Formula	System	Theory	Remark	Transition level above valence band of SnO (+1/0) [eV]
O vacancy near the a-Al2O3/SnO(001) interface	distance from interface 1 into the amorphous Al2O3: 1.1 Å	HSE06+D3(BJ)	one site in one model; one charge is only metastable; this method missed its lab check	-0.71